Ba2ZnBiSb (Ima2, no. 46) was studied in PBE, where its mean atomic volume equals 38 A^3/atom.